Computed values

Within HISS, a nearest-neighbor Li_Ga–Zn_Ga pair in hexagonal gallium(III) nitride (total spin moment of 1 μB in the -2 charge state and 0 μB in the -3 charge state) (remark: the pair isn't bound at some charges; such barriers missed their lab check, and real ones can be far lower) is found to have a classical thermal barrier for electron capture from the 1D configuration-coordinate model, starting charge state -2 of 0.16 eV, a nonradiative electron capture barrier in the Marcus approximation, charge state -2 before capture of 0.19 eV and a Marcus barrier for hole capture in charge state -3 of 0.83 eV.
A nearest-neighbor Y_Zr–H_i pair in HZO (Pc) (total magnetization (μB): 1 for q = -1, 0 for q = -2, metastable minimum for q = -1) was studied in HISS (remark: one charge is never the lowest (negative U); the host also self-traps holes; such barriers missed their lab check, and real ones can be far lower), where its classical thermal barrier for hole capture from the 1D configuration-coordinate model, starting charge state -2 equals 0.28 eV and its Marcus barrier for hole capture in charge state -2 equals 0.04 eV.
A nearest-neighbor Mg_Hf–V_O pair in monoclinic hafnium dioxide (P21/c) (O site in a shell of 3 Hf, mean radius 2.08 Å, charge states 0 and -1 with net moments of 0 μB and 1 μB respectively, the 0 state being metastable) was studied in hybrid DFT (HSE06) (remark: the host also self-traps holes; such barriers missed their lab check, and real ones can be far lower), where its classical thermal barrier for hole capture from the 1D configuration-coordinate model, starting charge state -1 equals 2.44 eV and its Marcus barrier for hole capture in charge state -1 equals 2.21 eV.
Within HISS, a nearest-neighbor Ga_Zn–V_O pair in wurtzite zinc(II) oxide (total magnetization (μB): 0 for q = +3, 1 for q = +2, metastable minimum for q = +3) (remark: one charge is never the lowest (negative U); the pair isn't bound at some charges; such barriers missed their lab check, and real ones can be far lower) is found to have a classical thermal barrier for hole capture from the 1D configuration-coordinate model, starting charge state +2 of 0.02 eV.
The point defect Pb_Ga in β-gallia (Ga site in a shell of 6 O, mean radius 2.00 Å, charge states 0 and -1 with net moments of 1 μB and 0 μB respectively) was studied in DFT (r2SCAN) (remark: one charge is never the lowest (negative U); such barriers missed their lab check, and real ones can be far lower), where its classical thermal barrier for electron capture from the 1D configuration-coordinate model, starting charge state 0 equals 0.04 eV and its nonradiative electron capture barrier in the Marcus approximation, charge state 0 before capture equals 0.04 eV.
A nearest-neighbor Al_Ge–Ga_Ge pair in diamond-cubic germanium (total spin moment of 1 μB in the -1 charge state and 0 μB in the -2 charge state) was studied in HISS (remark: the pair isn't bound at some charges; such barriers missed their lab check, and real ones can be far lower), where its classical thermal barrier for electron capture from the 1D configuration-coordinate model, starting charge state -1 equals 0.18 eV.
Within HISS, a nearest-neighbor Zn_Ga–V_Ga pair in zinc-blende gallium(III) arsenide (F-43m) (total spin moment of 1 μB in the -1 charge state and 0 μB in the -2 charge state) (remark: the same atoms are lower as another defect; the spin is unsure; the pair isn't bound at some charges; from an extrapolated curve; such barriers missed their lab check, and real ones can be far lower) is found to have a classical thermal barrier for electron capture from the 1D configuration-coordinate model, starting charge state -1 of 0.36 eV.
Si on Ga's site next to Zn on Ga's site in InGaZnO4 (P2/m) (with its cations ordered, net spin 1 μB at charge +1 and 0 μB at charge 0) was studied in HISS (remark: the carrier changes its orbital on the way; from an extrapolated curve; such barriers missed their lab check, and real ones can be far lower), where its classical thermal barrier for hole capture from the 1D configuration-coordinate model, starting charge state 0 equals 0.02 eV.
Within DFT (r2SCAN), the point defect V_Al in θ-aluminium oxide (Al site in a shell of 4 O, mean radius 1.77 Å, charge states -1 and -2 with net moments of 2 μB and 1 μB respectively, the -2 state being metastable) (remark: such barriers missed their lab check, and real ones can be far lower) is found to have a classical thermal barrier for hole capture from the 1D configuration-coordinate model, starting charge state -2 of 0.21 eV and a Marcus barrier for hole capture in charge state -2 of 0.15 eV.
Within DFT (r2SCAN), the point defect Os_Sn in cassiterite (stannic oxide) (total spin moment of 3 μB in the +1 charge state and 2 μB in the 0 charge state) (remark: such barriers missed their lab check, and real ones can be far lower) is found to have a classical thermal barrier for electron capture from the 1D configuration-coordinate model, starting charge state +1 of 0.04 eV, a nonradiative electron capture barrier in the Marcus approximation, charge state +1 before capture of 0.04 eV, a classical thermal barrier for hole capture from the 1D configuration-coordinate model, starting charge state 0 of 0.27 eV and a Marcus barrier for hole capture in charge state 0 of 0.27 eV.
A nearest-neighbor Sc_Si–V_C pair in 4H-silicon carbide (C_h–Si_k site pair, total magnetization 0 μ_B (q = -1) and 1 μ_B (q = -2)) was studied in hybrid DFT (HSE06) (remark: the spin is unsure; a lower electronic state was found; such barriers missed their lab check, and real ones can be far lower), where its classical thermal barrier for electron capture from the 1D configuration-coordinate model, starting charge state -1 equals 0.00 eV and its nonradiative electron capture barrier in the Marcus approximation, charge state -1 before capture equals 0.00 eV.
The point defect V_Ti in rutile (titania) (total magnetization (μB): 0 for q = -2, 1 for q = -3, metastable minimum for q = -3) was studied in hybrid DFT (HSE06) (remark: one charge is never the lowest (negative U); an unsure charge correction; depends on the cell's size; the host also self-traps holes; such barriers missed their lab check, and real ones can be far lower), where its classical thermal barrier for hole capture from the 1D configuration-coordinate model, starting charge state -3 equals 1.35 eV.
B on Si's site next to Se on Si's site in diamond cubic Si (Fd-3m) (net spin 0 μB at charge +1 and 1 μB at charge 0) was studied in DFT (r2SCAN) (remark: from an extrapolated curve; such barriers missed their lab check, and real ones can be far lower), where its classical thermal barrier for electron capture from the 1D configuration-coordinate model, starting charge state +1 equals 0.56 eV.
Within HISS, the point defect Al_N in w-aluminum nitride (total spin moment of 1 μB in the -1 charge state and 0 μB in the -2 charge state) (remark: such barriers missed their lab check, and real ones can be far lower) is found to have a classical thermal barrier for electron capture from the 1D configuration-coordinate model, starting charge state -1 of 0.17 eV and a nonradiative electron capture barrier in the Marcus approximation, charge state -1 before capture of 0.15 eV.
The point defect Ag_In in cubic indium sesquioxide (In site in a shell of 6 O, mean radius 2.18 Å, charge states +2 and +1 with net moments of 0 μB and 1 μB respectively) was studied in DFT (r2SCAN) (remark: the carrier changes its orbital on the way; from an extrapolated curve; such barriers missed their lab check, and real ones can be far lower), where its classical thermal barrier for electron capture from the 1D configuration-coordinate model, starting charge state +2 equals 0.27 eV.
Within DD-r²SCAN, Os on Cd's site in zinc-blende CdTe (F-43m) (net spin 0 μB at charge +2 and 1 μB at charge +1) (remark: from an extrapolated curve; such barriers missed their lab check, and real ones can be far lower) is found to have a classical thermal barrier for electron capture from the 1D configuration-coordinate model, starting charge state +2 of 1.03 eV.